Computed values

formula	symmetry	system	method	result
Y2TaNbO8	C2	-2.4% uniaxial strain along [100]	DFT (PBEsol)	longest Nb bond length in the first coordination shell 1.955 Å; strain averaged over the two transverse directions 0.804 %
Ga5As3Sb2	Cm	-3.6% biaxial strain in the (001) plane, other dimensions held	DFT (PBEsol)	avg. NN distance rNN 2.429 Å; d_min(Sb–first shell) 2.547 Å; longest Sb bond length in the first coordination shell 2.591 Å